r²SCAN+U gives rhombohedral Ba2Fe4Cr2O11 [R-3c] a formation energy of -2.22 eV/atom.
r²SCAN predicts that orthorhombic La5Pt2In4 [Pbam] has a highest magnetic moment on any atom of 0.11 μB, a spontaneous magnetization of 0.01 T and an absolute spin polarisation at the Fermi level of 6 %.
r²SCAN gives hexagonal delafossite copper scandium oxide a shear modulus of elasticity of 49 GPa and an E of 133 GPa.
r²SCAN gives tetragonal Cs2NbOBr5 [I4mm] a net magnetization of 0.00 μ_B/atom.
HSE gives trigonal KTi3Cl6 [P-31m] a calculated direct gap Eg^dir of 0.59 eV.
GGA-PBE gives Fe6SiP2 [P-62m] a net magnetization of 1.06 μ_B/atom.
r²SCAN+rVV10 predicts that monoclinic Ag2HgSnS4 [P2/m] has a net magnetization of 0.00 μ_B/atom.
r²SCAN+rVV10 gives Mn4Fe2BeAl [Pmm2] a mass density of 6.37 g/cc, an energy relative to the most stable decomposition products of 67 meV per atom, a crystal binding energy relative to isolated atoms of 3.99 eV/atom and a density of states at the Fermi level of 0.56 per eV per atom.
r²SCAN+D4 predicts that rhombohedral BiPtSe [R3m] has an atomic volume of 26.1 Å3/atom.
r²SCAN gives WRe2Ni2Os [Pmma] a net magnetization of 0.00 μ_B/atom.
HSE gives tetragonal Bi2ScO4Cl [P4/mmm] a calculated direct gap Eg^dir of 2.86 eV.
r²SCAN gives tetragonal NdCu2Ga2 [I4/mmm] (remark: 4f moments left out) a net magnetization of 0.00 μ_B/atom.
HSE gives Ag2MgO4 [I41/a] a calculated band gap of 2.38 eV.
r²SCAN0 predicts that PbCl2-type barium chlorobromide [Pnma] has a calculated direct gap Eg^dir of 6.66 eV, a mass density of 4.45 g/cc and an energy relative to the most stable decomposition products of -18 meV per atom. Experiment gives BaBrCl (Pnma) a density of 4.5 g/cm³ (Eu-doped).
r²SCAN+rVV10 gives Au2SnBr2F4 [Fmmm] a formation energy of -1.49 eV/atom.
r²SCAN+U gives monoclinic Co2WCl7 [P2/c] a highest magnetic moment on any atom of 2.68 μB.